Simulation summary

A C atom (bonded to 3 H and C; one of 2 alike) of intact adsorbed iPrOH on F-terminated amorphous Al₂O₃ (7.2 F nm⁻²) (0.90 nm⁻² coverage) was studied in HSE06 ΔSCF on r2SCAN+rVV10 geometries (remark: not checked against measurements; one small patch, and a learned potential made the glass; the surface is metastable, as it has a lower form), where its core-level C 1s binding-energy shift (relative to C bonded to 3 H and C in gaseous iPrOH, a mean over 2 such atoms) equals 0.89 eV. Within PBEsol ΔSCF on r2SCAN+rVV10 geometries, a C atom (bonded to H, 2 C and Ga; one of 3 alike) of intact adsorbed Ga(iPr)3 on (101) face of alpha-cristobalite SiO₂ carrying 4.9 hydroxyls per square nanometre as single silanols (0.61 nm⁻² coverage) (remark: not checked against measurements) is found to have a core-level C 1s binding-energy shift (relative to C bonded to H, 2 C and Ga in gaseous Ga(iPr)3) of -0.67 eV.